Simulation summary

Na2AgSb2 [C2/m] by r2SCAN+rVV10 -> net magnetization 0.00 μB/atom
Cu3ScGa2O6 [C2/m] by r2SCAN+U -> net magnetization 0.00 μB/atom
Sc2Fe3Al [R-3m] by revTPSS -> net magnetization 0.62 μB/atom
Ni2Be3Si [P-3m1] by r²SCAN -> net magnetization 0.00 μB/atom
PbO2 (lead dioxide) [I4/m] by r²SCAN -> net magnetization 0.00 μB/atom
Y3Pd7Au2 [P2/m] by r2SCAN+rVV10 -> net magnetization 0.00 μB/atom
AgCuO2 [C2/m] by r2SCAN+U -> net magnetization 0.00 μB/atom
FeCoB2 [I-4m2] by r²SCAN -> net magnetization 0.47 μB/atom
Na3Li(CN2)2 [R-3] by r²SCAN -> net magnetization 0.00 μB/atom
Bi2Ge2Te5 [P-3m1] by r²SCAN -> net magnetization 0.00 μB/atom
Li2PdH4 [I4/mmm] by r²SCAN -> net magnetization 0.00 μB/atom
cubic thorium dioxide by r2SCAN+U -> net magnetization 0.00 μB/atom